Calculated properties

Task: estimate the HSE06 result for rubidium lithium strontium phosphide (Rb2Li2SrP2) (R-3m).
Answer: computed band gap 0.00 eV